Computed values

C2H6 on Ru(0001) was studied in rev-vdW-DF2 (remark: this method missed its lab check on binding energies), where its harmonic Gibbs free energy of adsorption at 10 Pa and 200 °C equals 0.70 eV, its harmonic Gibbs free energy of adsorption at 10 Pa and 300 °C equals 0.89 eV and its harmonic Gibbs free energy of adsorption at 10 Pa and 400 °C equals 1.08 eV. Within optB88-vdW//rev-vdW-DF2, CH3C(CH3)C(CH3)CH3 adsorbed at the Ru/Si-terminated (110) face of CsCl-type RuSi (remark: the same calculation in rev-vdW-DF2 missed its lab check on binding energies) is found to have a harmonic Gibbs free energy of adsorption at 10 Pa and 200 °C of 0.68 eV, a harmonic Gibbs free energy of adsorption at 10 Pa and 300 °C of 0.98 eV and a harmonic Gibbs free energy of adsorption at 10 Pa and 400 °C of 1.28 eV.